According to rev-vdW-DF2, SiH₂I₂ on Ni-terminated δ-Ni₂Si(100) (b < a < c setting) with 2.9 PF₃ nm⁻² preadsorbed (1.05 nm² cell) (remark: the layer rearranges into a higher form than its reference, and a lower one may exist; a pose with a barely broken bond is lower; an adsorbate has partly split; an adsorbed state may be short-lived; it may split as it lands) has a d_min(I–Ni), adsorbate I to surface Ni of 2.57 Å, a d_min(Si–Ni), adsorbate Si to surface Ni of 2.22 Å, a d_min(H–Ni), adsorbate H to surface Ni of 1.57 Å, a longest I-Si bond length in the adsorbate of 3.04 Å and a longest Si-H bond length in the adsorbate of 1.73 Å.
At the rev-vdW-DF2 level, a SiCl₃I surface species on NiSi(010) with Ni and Si in the outermost layer (axis lengths b < a < c) shows a d_min(I–Ni), adsorbate I to surface Ni of 2.71 Å, a longest Cl-Si bond length in the adsorbate of 2.05 Å and a Si-I bond length of the adsorbed species of 2.50 Å.